DFT results

Task: estimate the r2SCAN+rVV10 result for Na₂O₉Sn₄ (P-3c1).
Answer: magnetic moment 0.00 μB per atom